Simulation summary

* K2CuPbN6O12 (Fmmm), neutral Cu interstitial, 44-atom cell: PBEsol largest host-atom relaxation distance 0.556 Å
* Y4ZnSe3 (yttrium zinc selenide) (Pm-3m, cubic), Se_i⁰, 32-atom cell: r²SCAN largest host-atom relaxation distance 2.324 Å
* ZrAl3 (C2/m), neutral H interstitial, 32-atom cell: r²SCAN largest host-atom relaxation distance 0.070 Å
* Ca-Y-Ir compound CaYIr4 (F-43m, cubic), B_i⁰, 24-atom cell: r²SCAN largest host-atom relaxation distance 0.493 Å
* MgAs2O6 (P-31m, trigonal), v_O⁰, 27-atom cell: r²SCAN largest host-atom relaxation distance 0.137 Å
* Cd7S5Se2 (I-4m2, tetragonal), Se_i⁰, 28-atom cell: r²SCAN largest host-atom relaxation distance 1.221 Å
* Mn5Co6Si (manganese cobalt silicide) (Immm, orthorhombic), O_i⁰, 24-atom cell: r²SCAN largest host-atom relaxation distance 0.328 Å
* Nb5Au2 (I4/mmm), neutral O interstitial, 35-atom cell: r²SCAN largest host-atom relaxation distance 0.338 Å
* Y-Ru-In compound Y2RuIn3 (P6_3/mmc, hexagonal), Ru_i⁰, 36-atom cell: r²SCAN largest host-atom relaxation distance 1.104 Å
* Ga5AlSb6 (gallium aluminum antimonide) (Pmm2, orthorhombic), H_i⁰, 24-atom cell: r²SCAN largest host-atom relaxation distance 0.566 Å
* La4RhPd (P4/mcc), neutral O interstitial, 24-atom cell: r²SCAN largest host-atom relaxation distance 0.158 Å
* Au-Cu-Sn-Bi compound AuCu5Sn5Bi (P1, triclinic), Au_i⁰, 24-atom cell: r²SCAN largest host-atom relaxation distance 0.373 Å